Computed values

rhombohedral Sn2TeSe [R3m, No. 160] by derived from G0W0@r²SCAN → calculated G0W0 band gap 0.15 eV
hexagonal LiNi6Si4 [P-6m2, No. 187] by r2SCAN → net magnetic moment μ 0.00 Bohr magnetons per atom
MnP-type PdGe [Pnma] by r2SCAN → solar-weighted absorptance of a planar surface 41 %, −Re(ε)/Im(ε) at a wavelength of 633 nm 0.00, reflectivity at 633 nm 54 %, visible light transmittance of a film 10 nm thick 20 %, variation of reflectance R with polarisation at 633 nm 7 points, average interband ε2 from 800 to 2500 nm 29.8
cubic CaN8 [Im-3m, No. 229] by r2SCAN → pressure derivative of the highest zone-centre vibrational frequency 9.09 cm⁻¹ per GPa, −∂ln ω/∂ln V of the highest-frequency phonon at Γ 0.13, pressure-induced shift rate of the highest-frequency Raman peak 9.09 cm⁻¹ per GPa, lowest mode Grüneisen parameter among Γ-point phonons above 50 cm⁻¹ -1.97, bulk modulus under hydrostatic pressure 32 GPa, highest Γ-point phonon frequency without LO–TO splitting 2229 cm⁻¹
rhombohedral Al2SnTe4 [R-3m, No. 166] by PBEsol → average volume per atom 32.5 Å3/atom
orthorhombic Be2ThB2O7 [Pnma, No. 62] by r2SCAN → mass density 6.35 g/cm^3, energy above the convex hull of competing phases 28 meV atom⁻¹, cohesive energy 6.91 eV per atom
tetragonal AgGaBr4 [P-42c, No. 112] by HSE06+D3 → calculated Eg^dir 3.97 eV, mass density 4.34 g/cm^3, energy above the convex hull of competing phases -13 meV atom⁻¹
orthorhombic Li4Sr3Sb4 [Immm, No. 71] by r²SCAN+rVV10 → mass density 4.55 g/cm^3, energy above the convex hull of competing phases -17 meV atom⁻¹, cohesive energy 3.18 eV per atom, total density of states (TDOS) at EF 0.10 per eV per atom [measured: density 4.52 g/cm³ (single crystal, measured density)]
orthorhombic Cs2K7O3I3 [Cmmm, No. 65] by r²SCAN+rVV10 → net magnetic moment μ 0.00 Bohr magnetons per atom
tetragonal PbSnSeS [P4mm, No. 99] by rev-vdW-DF2 → mass density 6.62 g/cm^3, energy above the convex hull of competing phases 24 meV atom⁻¹, total density of states (TDOS) at EF 0.02 per eV per atom
demicheleite-(I) (bismuth sulfoiodide) by r²SCAN+rVV10 → mass density 6.59 g/cm^3 [measured: density 6.75 g/cm³ (paraelectric phase I, X-ray density)]
monoclinic Sb2(AsO4)(PO4) [P21/m, No. 11] by r2SCAN → effective hole mass mh* along the direction of largest mass 21.62 mₑ, vertical energy spacing from the valence band edge to the next band below 0.02 eV, closest approach in energy of the next band to the lowest conduction band in the vicinity of the CBM 0.00 eV, minimum energy spacing between the highest and second-highest valence bands near the band edge 0.00 eV, energy separation between the CBM and the opposite-spin conduction band edge 0.00 eV, energy separation between the VBM and the opposite-spin valence band edge 0.00 eV
orthorhombic zirconium titanate [P21212, No. 18] by r2SCAN → static εr 73.2 [measured: ZrTiO4 (Pbcn): static permittivity 39 (ceramic)]
Li3YN2 [P-3m1] by r2SCAN → mass density 3.87 g/cm^3, energy above the convex hull of competing phases 50 meV atom⁻¹, cohesive energy 3.97 eV per atom
orthorhombic Ag3TeI [Pmmn, No. 59] by r²SCAN+rVV10 → ΔEf -0.07 eV per atom
trigonal Al2GeS4 [P-3m1, No. 164] by r²SCAN+rVV10, averaged at 300 K → ⟨mh*⟩ 1.39 mₑ